Calculated properties

RaTa6O16 [Amm2] | r²SCAN | electron density of states mass 1.5 m_e | effective density of conduction states at 300 K 4.5e+19 per cm³ | distance to the next conduction band 0.07 eV | hole mass 2.6 m_e | hole density of states mass 3.4 m_e | effective density of valence states at 300 K 1.5e+20 per cm³
monoclinic GaO5V2 [C2/c] | r2SCAN+U | field gradient Vzz (Ga) 3.02 ×10²¹ V/m² | field gradient's asymmetry (Ga) 0.82 | quadrupole coupling size (Ga) 12.5 MHz | highest NQR line (Ga) 6.90 MHz
orthorhombic FeRuTi4 [Amm2] | r²SCAN | mean Bader charge (Ti) 0.87 e | mean Bader charge (Fe) -1.49 e | mean Bader charge (Ru) -1.98 e
monoclinic As4Hf2NiPd3Ti [Pm] | r²SCAN | electrons per atom (filled shells, Pd 4d) 9.2 | band centre from the Fermi level (filled shells, Pd 4d) -3.96 eV | electrons per atom (filled shells, As 4s) 1.6 | band centre from the Fermi level (filled shells, As 4s) -12.11 eV | electrons per atom (filled shells, As 4p) 3.8 | band centre from the Fermi level (filled shells, As 4p) -4.26 eV
Sr6Pd5 [Immm] | r²SCAN | nearest neighbours (Sr–Pd) 3.18 Å
tetragonal FePt2Zn [I4/mmm] | r²SCAN | states at the Fermi level per eV per atom of its element (Fe 3d) 0.30 | states at the Fermi level per eV per atom of its element (Pt 5d) 0.10 | states at the Fermi level per eV per atom of its element (Zn 3d) 0.007
orthorhombic SnTi6W [Amm2] | r²SCAN | net moment 0.00 μB per atom
rhombohedral Co10Ga5Mn4Ti [R-3m] | r²SCAN | bulk modulus 185 GPa
trigonal AgAlO8Se2 [P-3] | r²SCAN | electron density of states mass 0.47 m_e | effective density of conduction states at 300 K 8.1e+18 per cm³ | distance to the next conduction band 1.70 eV | hole mass 6.9 m_e | hole density of states mass 25 m_e | effective density of valence states at 300 K 3.2e+21 per cm³
monoclinic InIr2La8 [C2/m] | r²SCAN | net moment 0.00 μB per atom
monoclinic As5La6Te [C2/m] | r2SCAN+rVV10 | resistivity times mean free path along worst axis 46.5 ×10⁻¹⁶ Ω m²
tetragonal AgGa2YZn [I-4m2] | r²SCAN | permittivity at 633 nm (ε1) -2.4 | permittivity at 633 nm (ε2) 15
rhombohedral Ag2Al7Ca2La [R-3m] | r²SCAN | nearest neighbours (Ag–Al) 2.71 Å | nearest neighbours (Al–Al) 2.76 Å | nearest neighbours (Ca–Al) 3.25 Å | nearest neighbours (La–Ag) 3.25 Å
tetragonal Al2Ca2InPd5 [P4/mbm] | r²SCAN | volume 18.2 Å³ per atom
triclinic KO9PtS2 [P-1] | HSE | theoretical band gap 0.00 eV
monoclinic Ca2O6RuSb [P2_1/c] | r²SCAN | mean Bader basin volume (Ca) 11.2 Å³ | mean Bader basin volume (Ru) 12.1 Å³ | mean Bader basin volume (Sb) 9.0 Å³ | mean Bader basin volume (O) 12.5 Å³
orthorhombic Br2Cl2MnNa2 [Cmmm] | r2SCAN+U+rVV10 | quadrupole coupling size (Mn) 4.40 MHz | highest NQR line (Mn) 1.24 MHz | field gradient Vzz (Br) -6.57 ×10²¹ V/m² | field gradient's asymmetry (Br) 0.48 | quadrupole coupling size (Br) 49.1 MHz | highest NQR line (Br) 25.4 MHz
FeRuRh4 [Pmmm] | r²SCAN | energy of formation -0.01 eV per atom
AgZn3Al [Cm] | r²SCAN | energy of formation 0.01 eV per atom
tetragonal Ca3Mn2O6 [I4/mmm] | r2SCAN+U | volume 12.1 Å³ per atom
La6NiGe2S14 [P3] | r²SCAN | net moment 0.09 μB per atom
orthorhombic CuGe6Yb2 [Amm2] | r²SCAN | field gradient Vzz (Cu) -2.41 ×10²¹ V/m² | field gradient's asymmetry (Cu) 0.06 | quadrupole coupling size (Cu) 12.8 MHz | highest NQR line (Cu) 6.40 MHz
RbHgICl2 [Pmmn] | r2SCAN+rVV10 | quadrupole coupling size (I) 1237 MHz | highest NQR line (I) 371 MHz | field gradient Vzz (Cl) 12.8 ×10²¹ V/m² | field gradient's asymmetry (Cl) 0.07 | quadrupole coupling size (Cl) 25.2 MHz | highest NQR line (Cl) 12.6 MHz
monoclinic Mn2S8Zr3 [C2/m] | r²SCAN | gap slope with pressure -40.2 meV/GPa | theoretical gap slope with log volume 2.17 eV | theoretical least direct gap slope with log volume 2.11 eV | log moment slope with log volume 0.14 | hydrostatic bulk modulus 54.1 GPa